First-principles data

[DFT-PBEsol] orthorhombic Cd₂Mg₂SSeTe₂ (space group Pmm2): CBM effective mass = 0.14 mₑ
[MACE-MPA-0 (machine-learned potential)] hexagonal CuAl (space group P6₃/mmc): lowest zone-center optical phonon frequency (negative if imaginary) = 143.1 cm⁻¹
[DFT-PBEsol] ZrTi9Ge6 (space group Amm2), -1.6% biaxial strain in the (010) plane: longest Zr–neighbour distance in the first coordination sphere = 3.245 angstrom, strain along the (010) plane normal = 1.021 %
[PET-OMat-S (machine-learned potential)] hexagonal Cu₂Ba₂PSb (space group P6̄m2), (0001) in-plane biaxial strain of +2%: mean atomic volume = 27 Å³ per atom